First-principles data

Task: estimate the SCAN result for CoIrSb2Te2 (P21, no. 4) (remark: doubtful: it includes the strain energy of another functional's geometry).
Answer: energy of mixing ΔE_mix (reference states: IrSbTe and CoSbTe, both in space group P213) 7.734 meV/atom